| compound | space group | functional | result |
|---|---|---|---|
| Ni2 Pt8 Rh1 | No. 12 | r²SCAN | Ni–Pt nearest-neighbor distance 2.65 angstrom; shortest Pt–Pt bond length 2.68 angstrom; Rh–Pt nearest-neighbor distance 2.72 angstrom |
| Al12 Ga3 Zn1 | No. 123 | r²SCAN | imaginary part of the dielectric constant due to interband transitions at 3 eV 6.7; imaginary part of the dielectric constant due to interband transitions at 5 eV 1.3 |
| SrPH | P21/m | r²SCAN | average Bader volume per Sr atom 19.8 Å^3; average Bader volume per P atom 35.0 Å^3; average Bader volume per H atom 8.2 Å^3 |
| Ca1 Cu1 Lu1 Se3 | No. 63 | r²SCAN | hole mass parallel to the c-axis 0.56 m₀; hole eff. mass (a direction) 0.86 m₀; b-axis hole effective mass 2.0 m₀ |